Simulation summary

compound; symmetry; case; functional; remark; E − E(most stable terrace site) [eV]
Rh; Fm-3m; adsorbed atomic N on the (111) surface, unreconstructed, with the B step (close-packed, with a triangular microfacet), on the vicinal (332) surface with terraces 12.3 Å wide, one N per 8.0 Å of step, with N at the step, in an hcp hollow, bonded to 1 Rh of the step's edge and 2 Rh of the terrace; RPBE on rescaled PBEsol geometries; "not checked against measurements; a single point with large forces left, so relaxing it would change the energy"; 0.10
ruthenium aluminide; Pm-3m, #221; atomic H_ads on the (110) face, H bound to 2 terrace Ru midway between steps, H–H spacing 10.3 Å parallel to the steps, which run along [1-11] between 10.9 Å terraces on non-reconstructed vicinal (5 4 -1); r²SCAN+rVV10 on rescaled PBEsol geometries; "not checked against measurements; run without spin, though a magnetic state may lie lower"; 0.01
copper; Fm-3m, #225; atomic I_ads on the (111) face, vicinal (332) face without reconstruction, 11.7 Å terraces separated by close-packed B ledges (triangular microfacets), one iodine atom per 7.6 Å of ledge, I occupying an hcp hollow at the ledge and bonding to 1 ledge and 2 terrace Cu; DFT-PBEsol; not checked against measurements; -0.10